Simulation summary

According to LAK on r2SCAN geometries, an O atom (bonded to 1 In, 2 Ga and 1 Zn; 3.05 Å from the defect) at interstitial H (charge -1; as H on metal; nearest metals Zn at 1.6 Å, Zn at 2.0 Å, Zn at 2.6 Å, Ga at 3.1 Å and Ga at 3.2 Å) in amorphous InGaZnO4 of low density (5.53 g/cm³) (remark: such values missed their lab check; a learned potential made the glass; usually not the lowest form at this charge; the sign means little, as η is near 1) has a NQCC C_Q for ¹⁷O of -3.22 MHz.